When CoReO4 (C2/m, monoclinic) is calculated with DFT-HSE06, the volume per atom is 10.6 Å3/atom.